DFT results

Crystal & Space group & Case & Method & Remark & Result \\
\hline
Ni4 Sn1 Zr1 & F-43m & Ga-on-Sn substitution, 1 in 4 & DFT (PBEsol) & - & N(E) within ~0.4 eV of E_F 0.865 states/eV per atom \\
Au2 La1 Si2 & I4/mmm & In-on-Si substitution, under -1% of biaxial strain in the (001) plane, 1 in 10 & DFT (PBEsol) & - & N(E) within ~0.4 eV of E_F 0.275 states/eV per atom \\
Bi1 Cu1 O1 Te1 & P4/nmm & neutral Cu on the Te site, 32-atom cell & PW91 & - & N(E) within ~0.4 eV of E_F 0.211 states/eV per atom \\
Hf4TiCN4 & Cm & neutral C interstitial, 30-atom cell & DFT (PBE) & - & N(E) within ~0.4 eV of E_F 0.281 states/eV per atom \\
Co1 Ru1 Si1 & P-62m & Ni-on-Si substitution (next to 3 Co, 6 Ru and 2 Si), 1 in 9 & DFT (PBEsol) & - & N(E) within ~0.4 eV of E_F 1.125 states/eV per atom; DOS spin polarization near E_F -25.22 %; total spin magnetic moment of the cell 13.54 μ_B; highest spin moment of any atom 1.328 μ_B \\
orthorhombic WP2 & - & - & DFT (PBEsol) & - & N(E) within ~0.4 eV of E_F 0.180 states/eV per atom \\
Ge5 Si1 Sn2 & Ima2 & - & DFT (PBE) & - & N(E) within ~0.4 eV of E_F 0.099 states/eV per atom; mixing energy relative to Sn3Ge5 and Si3Ge5 in the Amm2 structure 29.57 meV per atom \\
Br4 Fe3 I4 Ni1 & - & sheet & DFT (LDA) & - & N(E) within ~0.4 eV of E_F 1.062 states/eV per atom; DOS spin polarization near E_F -63.37 %; highest spin moment of any atom 3.357 μ_B \\
S3 Se1 W1 Zr1 & P3m1 & neutral Zr on the W site, 24-atom cell & r2SCAN+D3(BJ) & doubtful: the average over energy may be far from the value at the Fermi level itself, and can even change the other way & N(E) within ~0.4 eV of E_F 0.382 states/eV per atom \\
Mo5 W3 & Pmmm & - & DFT (PBEsol) & - & N(E) within ~0.4 eV of E_F 0.571 states/eV per atom \\
Bi1 C2 Ga1 Ti4 & P-6m2 & neutral Ga on the C site, 32-atom cell & DFT (PBE) & - & N(E) within ~0.4 eV of E_F 0.566 states/eV per atom \\
La6In2CO & P4/mmm & - & RPBE & - & N(E) within ~0.4 eV of E_F 0.639 states/eV per atom \\